Within DFT (r2SCAN), one impact of a neutral 25 eV Xe atom on dimerized Si(100) (2×1) with a single Br chemisorbed on every dimer atom (incident along the normal, on a line that passes 0.93 Å from Br 2.1 Å above the top and 0.70 Å from Si at the top, slab at 0 K, at the moment of the greatest force on the projectile) (remark: not checked against measurements; one trajectory, not a mean) is found to have an E$_{pot}$ − E$_{pot}$(slab at rest, projectile at ∞) of 9.26 eV.
One impact of a neutral 25 eV Ar atom on rearranged form of bare monoclinic HfO2(001) (incident along the normal, aimed at a point 0.1 Å from the highest Hf atom, on a line that passes 1.72 Å from O at the top and 0.10 Å from Hf 0.9 Å below the top, slab at 0 K, at the moment of the greatest force on the projectile) was studied in DFT (r2SCAN) (remark: not checked against measurements; one trajectory, not a mean), where its E$_{pot}$ − E$_{pot}$(slab at rest, projectile at ∞) equals 20.30 eV.